Simulation summary

| Crystal | Space group | System | Method | Remark | Result |
|---|---|---|---|---|---|
| orthorhombic ReCoB | Pnma | - | r2SCAN + spin-orbit coupling | not checked against measurements; the lattice has imaginary phonons at 295 K in one or more functionals | ballistic conductance per area (across the (001) plane) 0.414 ×10¹⁵ S/m²; ballistic conductance per area (across the (100) plane) 0.327 ×10¹⁵ S/m²; ballistic conductance per area (across the (010) plane) 0.656 ×10¹⁵ S/m²; ballistic conductance per area (across the (110) plane) 0.593 ×10¹⁵ S/m²; ballistic conductance per area (across the (101) plane) 0.364 ×10¹⁵ S/m²; ballistic conductance per area (across the (011) plane) 0.610 ×10¹⁵ S/m² |
| bixbyite In2O3 | - | tin–nitrogen complex (Sn_{In}–N_{O}), C1 geometry, q = 0 | r2SCAN | - | bond length N-Sn (at the defect) 2.070 Å; net spin moment 0 μB |
| orthorhombic TiSi | Pnma | Mn dissolved, rich limits from the elemental reference phases or the onset of spontaneous vacancy formation, neglecting secondary compound phases | RPBE on r2SCAN geometries | not checked against measurements | equilibrium activation energy of diffusion as an interstitial, from its most stable site (Ti-rich) 3.67 eV; equilibrium activation energy of diffusion as an interstitial, from its most stable site (Si-rich) 3.85 eV |
| GaN | - | platinum substitutional on gallium (Pt_{Ga}), charge -1, spin 1, about C3v symmetry, nucleus: Pt with 4 N at 2.09 to 2.18 Å, part of the defect and with the most spin | r2SCAN on HSE06 geometries | transition-metal guests' couplings missed their lab check; the orbital term is left out, and may be large; in a test radical the isotropic part was over 25% off the all-electron value | axial ¹⁹⁵Pt hyperfine coupling b (A∥ = a + 2b) -79.8 MHz |
| I-doped 2H-MoTe2 (P63/mmc) with 2.08% of Te sites substituted (5.4×10²⁰ cm⁻³) | - | non-SOC calculation, bulk layered phase, ordered array of charge-neutral dopants, undoped lattice constants from r2SCAN+rVV10 | r2SCAN on r2SCAN+rVV10 geometries | the same calculation in HSE06 missed its lab check; the sampled k-points may miss some valleys | optical effective mass of the electrons 0.623 m_e; unscreened plasma energy 1.09 eV |
| HfO2(-111) (monoclinic, hydroxylated, 2.3 terminal OH nm⁻² + 2.3 bridging OH nm⁻²) | - | N atom (bonded to 2 C and Si, and to Hf of the surface; one of 2 alike) of intact adsorbed SiH2(NEt2)2, θ = 0.57 nm⁻² | r2SCAN ΔSCF on r2SCAN+rVV10 geometries | its lab check passed, but had no case like this | core-level N 1s binding energy (from the vacuum level of the adsorbate-free surface, calibrated to one measured line) 402.83 eV |
| N_O near the interface of the SiO2-capped polar faces of Al0.25Ga0.75N | - | amorphous SiO2 on Al0.25Ga0.75N(0001) (metal polarity), interface 1, 1.1 Å into the SiO2, site with 1 bonds to Al and 1 to Si | TASK | one site in one model; the same calculation in HSE06 missed its lab check | effective correlation energy U (charge +2) 0.88 eV; effective correlation energy U (charge +1) 0.39 eV; effective correlation energy U (charge 0) 1.70 eV |
| a Ga vacancy with added 2 H near the interface of Si3N4 on the polar faces of Al0.25Ga0.75N | - | 3.2 Å into the Al0.25Ga0.75N from interface 1, the metal face, (0001), of Al0.25Ga0.75N against Si3N4 | HSE06 | one site in one model; this method missed its lab check | isotropic N-14 hyperfine coupling of the atom with the most spin (charge state 0) 33.3 MHz |
| bilayer of boron phosphide on WSSe (Se-W-S from the bottom) in AbA Ab stacking | - | bottom-up stacking notation, uppercase anions, strained into a commensurate 1×1 cell | HSE06-D3(BJ) on r2SCAN+rVV10 geometries | not checked against measurements | electrostatic potential step (vacuum above minus below) -704.8 mV |
| InSb (space group F-43m) doped with 4.5×10²⁰ cm⁻³ Cd occupying 3.12% of the In sublattice | - | neutral dopants in a periodic supercell, lattice constants fixed at the undoped r2SCAN+rVV10 values, without SOC | HSE06 on r2SCAN geometries | this method missed its lab check | calculated change in the band gap (undoped host with as many holes in jellium) -0.012 eV; rise of the absorption edge (undoped host with as many holes in jellium) 0.392 eV; optical effective mass (undoped host with as many holes in jellium) 0.369 m_e; unscreened plasma energy (undoped host with as many holes in jellium) 1.30 eV |
| amorphous InGaZnO4 of low density (4.75 g/cm³) | - | O atom (of a hydroxyl; neighbours In at 2.20 Å (which has 4 O), In at 2.25 Å (5 O), In at 2.34 Å (6 O); H at 0.972 Å; 0.97 Å from the defect) at interstitial H (charge +1; as a hydroxyl; nearest metals In at 2.5 Å, In at 2.6 Å, In at 2.7 Å, Zn at 2.9 Å and Ga at 3.2 Å), 1 eV broadening, energy scale calibrated to ZnO's measured peak | r2SCAN with half a core hole | not checked against measurements; a learned potential made the glass | peak cross-section of the O K-edge absorption (1st of 2 peaks) 1.06 Mb; peak cross-section of the O K-edge absorption (2nd of 2 peaks) 1.17 Mb |
| the reaction Al(CH3CH(CH2)CH3)Br2* → Al(CH3CH(CH2)CH3)Br* + Br* on Al-terminated D023-ZrAl3(110) | - | - | harmonic transition-state theory on optB88-vdW//rev-vdW-DF2 | the same calculation in rev-vdW-DF2 missed its lab check on barriers | log10 of the forward rate constant in s⁻¹ (200 °C) 12.0; log10 of the forward rate constant in s⁻¹ (300 °C) 12.1; log10 of the forward rate constant in s⁻¹ (400 °C) 12.1; log10 of the backward rate constant in s⁻¹ (300 °C, per site at unit coverages) 10.9; log10 of the reaction probability per collision from the gas (300 °C) 0.0 |
| 4H-SiC | P63mc | Be on Si's site next to interstitial H, 4H polytype, charge 0, spin 1/2, on the quasi-cubic site of Si, about C1 symmetry, nucleus: Si with 4 C at 1.86 to 1.90 Å, 1.86 Å from the atom with the most spin | r2SCAN on HSE06 geometries | - | net spin on the atom (in its Voronoi cell) 0.000 electrons |
| the third transition state in the aqueous cleavage of the Ge-Ge bond of GeH2(GeH3)-GeH3 (a cluster model of germanium) by F⁻ | - | 2 further explicit waters, etchant at 1 mol/L, direct path with no adduct; at this point: H transfer | B3LYP-D4/C-PCM | - | Ge-Ge distance (bond to the leaving group) 4.236 Å; magnitude of the imaginary frequency 1401 cm-1 |
| interstitial hydrogen near the Si(001)/SiO2 interface (model 2) | - | depth 0.1 Å in Si (interface 1), bonded to 2 Si in charge state +1 and to 1 Si in charge state -1 | TASK | one site in one model; a metastable level in HSE06; includes a wider rearrangement of the stack; its rebonding leaves an atom further out short of a bond; its depth differs with its charge; the same calculation in HSE06 missed its lab check | transition level above valence band of Si (+1/0) 0.55 eV |
| quartz (SiO2) | P3221 | phosphorus–phosphorus complex (P_{Si}–P_{Si}), net magnetization 1 μB (q = +1), 0 μB (q = 0) | DD-r2SCAN | one charge is never the lowest (negative U); one vibration describes it poorly; such barriers missed their lab check, and real ones can be far lower | classical capture barrier from the configuration-coordinate curves (electron capture at charge +1) 0.82 eV; Marcus capture barrier (electron capture at charge +1) 0.70 eV; Marcus capture barrier (hole capture at charge 0) 0.90 eV |
| aqueous cleavage of the In-O bond of In(OH)2(H2O)-OZn(OH)(H2O)2 (a cluster model of an oxide of In, Ga, Zn or Sn, such as IGZO or ITO) by acid hydrolysis with H3O⁺ | - | 1 M etchant, +3 explicit H2O, hydrolytic cleavage | B3LYP-D4/C-PCM | this method missed its lab check; the metal has fewer neighbors than in many solids, so may react far more easily than its film; the metal may hold too few waters; ωB97M-V's barriers on metals are below measured ones; forms with a further bridge, which can be much lower, were left out | Gibbs energy rise at 25 °C (between the two points that set ωB97M-V's barrier) 33.8 kJ/mol |
| sphalerite-type Zn0.67Mg0.33O with 8.33% Na occupancy of the cation sites and a compensating vacancy fraction of 4.17% on the O sites | - | fully relaxed Zn28Mg16Na4O46 supercell, one special quasi-random structure | r2SCAN+rVV10 | - | mean Bader charge of Zn 1.25 e; mean Bader charge of Mg 1.73 e; mean Bader charge of Na 0.85 e; mean Bader charge of O -1.43 e |
| cubic BP | F-43m | under uniaxial tension along [110], all other stress components relaxed | r2SCAN | not checked against measurements; in r2SCAN an instability sets in before the peak | engineering tensile strain at the peak stress 27.5 % |
| step in which adsorbed CHCHCHC and adsorbed O react to give adsorbed CCHCHC and adsorbed OH on Rh(100) | - | - | RPBE//rev-vdW-DF2 | not checked against measurements | reaction energy (each species adsorbed separately) -0.51 eV |
| sinoite (Si2N2O) | - | phosphorus–phosphorus complex (P_{Si}–P_{Si}), charge -1, spin 1/2, about C1 symmetry, nucleus: P with 3 N at 1.53 to 1.69 Å and 1 O at 1.59 Å, part of the defect, 4.84 Å from the atom with the most spin | r2SCAN on HSE06 geometries | this charge is never the stable one; the isotropic part lacks core polarization | isotropic ³¹P hyperfine coupling a -0.39 MHz; axial ³¹P hyperfine coupling b (A∥ = a + 2b) 0.24 MHz |
| amorphous gallium zinc oxide with an atomic Ga:Zn ratio of 5:1 | - | Ga atom (with a share of the trapped electrons; neighbours O at 1.84, 1.89 and 1.92 Å; nearest metal Ga at 2.38 Å; 2.28 Å from the defect) at interstitial H (charge -1; as a hydroxyl; nearest metals Ga at 2.3 Å, Ga at 2.4 Å, Ga at 2.6 Å, Ga at 2.7 Å and Zn at 3.1 Å) | r2SCAN | not checked against measurements; a learned potential made the glass; metals trap two of the electrons; without the cell's charged background, about 0.2 eV higher per unit of positive charge; with the core hole its sign may differ | initial-state Ga 1s binding-energy shift (relative to its element's mean in the defect-free film) -0.27 eV; initial-state Ga 1s binding-energy shift (relative to the same atom without the defect) 0.01 eV |
| adsorbate-free InN(10-10) | - | reaction Ga(C2H5)3(g) → Ga(C2H5)2* + C2H5* (dissociative adsorption; Ga(C2H5)2 goes to the N atom and C2H5 to the In atom) at two top atoms that face each other across a trough (bare In and bare N), lateral cell area of 1.61 nm² | r2SCAN+rVV10 | - | Ga-N distance at the transition state (a bond that the reaction forms) 2.02 Å; C-In distance at the transition state (a bond that the reaction forms) 2.41 Å; Ga-C distance at the transition state (a bond that the reaction breaks) 2.18 Å; lower bound on the transition state's imaginary frequency 359 cm-1 |
| bare Mo(110) | - | band of the antisymmetric C-H stretch of CH3 bonded to Si (2 modes per cell) at the reacting site after the step SiMe3(NMe2) → SiMe3* + NMe2*, 1.1 nm² cell | rev-vdW-DF2 | the product may have lower forms | mean length of the stretching bonds 1.102 Å |
| (0001) face of ruthenium with 25% of its hcp hollows filled by oxygen in a 2×2 superstructure | - | N atom (bonded to H and 2 C, and to Ru of the surface; donating an H bond to O) of intact adsorbed HNEt2, θ = 0.99 nm⁻² | PBEsol ΔSCF on r2SCAN+rVV10 geometries | its lab check passed, but had no case like this | core-level N 1s binding energy (from the Fermi level, calibrated to one measured line) 399.35 eV |
| Mg at the coincidence interface of Ir(111) with Si-terminated 3C-SiC(111) | - | one solute atom per 0.77 nm², matched at 4:3 surface cells, rotated by 30°, SiC strained by 1.9% and 1.9% | r2SCAN | this method missed its lab check; an idealized interface, with no sites tried inside the SiC; the conductor would break within itself first | Rice-Wang change in the work of separation per solute atom (negative if embrittling) (solute on the Ir fracture surface) -0.06 eV; change in the work of separation per area (solute on the Ir fracture surface) -0.01 J/m² |
| β-Ga2O3 | C2/m | Hf on Ga's site next to a vacancy of Ga, on the Ga site with 4 O neighbours at a mean 1.84 Å and the Ga site with 4 O neighbours at a mean 1.84 Å, net spin 1 μB at charge -1 and 0 μB at charge -2, in a metastable form at charge -2 | DD-r2SCAN | it has rearranged away from the named sites; one charge is never the lowest (negative U) | transition level above valence band (-1/-2) 3.04 eV; transition level below conduction band (-1/-2) 2.50 eV |
| bare (0001) β-Si3N4 | - | F atom (bonded to Si of the surface; one of 3 alike) of reacted octafluorocyclobutane (split into C4F5 (on N and Si) and 3 × F (on Si)), θ = 0.67 nm⁻² | PBEsol ΔSCF on r2SCAN+rVV10 geometries | its lab check passed, but had no case like this; the surface is metastable, as it has a lower form; other products may be lower | core-level F 1s binding energy (from the vacuum level of the adsorbate-free surface, calibrated to one measured line) 691.18 eV |
| rutile (TiO2) | - | fluorine–fluorine complex (F_{O}–F_{O}), charge +1, spin 1/2, about C1 symmetry, nucleus: F with 3 Ti at 2.12 to 2.14 Å, part of the defect, 6.78 Å from the atom with the most spin | HSE06 | this charge is never the stable one; in a test radical the isotropic part was over 25% off the all-electron value | principal ¹⁹F hyperfine value (smallest in size) -0.20 MHz; principal ¹⁹F hyperfine value (middle in size) -0.33 MHz; principal ¹⁹F hyperfine value (largest in size) 0.49 MHz; core-polarization part of the isotropic ¹⁹F hyperfine coupling 0.01 MHz |
| cubic AuAl2 | Fm-3m | freestanding (100) thin film (t = 0.5 nm), 3 atomic planes, both outermost planes Al, [011] transport at 300 K | PBEsol + non-self-consistent spin-orbit coupling on rescaled r2SCAN geometries | not checked against measurements | ballistic conductance per width 6.09 G₀/nm; ballistic conductance per cross-sectional area 0.943 ×10¹⁵ S/m²; ratio to the bulk's ballistic conductance per area 1.42; ratio to the bulk's conductivity (at the same constant relaxation time) 1.18 |
| HfZrO4 | Pc | titanium–fluorine complex (Ti_{Hf}–F_{O}), polar orthorhombic phase, Hf and Zr in alternate (001) planes, charge 0, spin 1/2, on the O site with 2 Hf and 1 Zr at a mean 2.11 Å, about C1 symmetry, nucleus: Ti with 6 O at 2.02 to 2.43 Å and 1 F at 2.15 Å, part of the defect and with the most spin | r2SCAN on HSE06 geometries | transition-metal guests' couplings missed their lab check; the orbital term is left out, and may be large; in a test radical the isotropic part was over 25% off the all-electron value | axial ⁴⁷Ti hyperfine coupling b (A∥ = a + 2b) 16.4 MHz |
| gas-phase dissociative ionization e⁻ + Nb(O)HEt2 → Nb(O)HEt + C2H5⁺ + 2 e⁻ | - | - | ωB97M-V//ωB97X-D3(BJ) | not checked against measurements | thermochemical threshold energy at 0 K 10.80 eV |